DFT results

β-NiB$_4$O$_7$
functional: r2SCAN+U
log-log slope of magnetic moment versus volume: 0.00
bulk modulus B: 233 GPa